TiB₂ (titanium diboride) (space group P6/mmm), vacancy-mediated Mo diffusion, Ti-site substitutional–vacancy pair, vacancy also on the Ti site / optB86b-vdW on r²SCAN geometries (remark: the same calculation in r2SCAN missed its lab check; may not be converged with the cell's size) / extrinsic diffusion activation energy (fixed vacancy concentration): 6.68 eV
NbN (niobium nitride) (space group P6̄m2), vacancy-mediated Al diffusion, Nb-site substitutional–vacancy pair, vacancy also on the Nb site / RPBE on r²SCAN geometries (remark: the same calculation in r2SCAN missed its lab check) / extrinsic diffusion activation energy (fixed vacancy concentration): 2.06 eV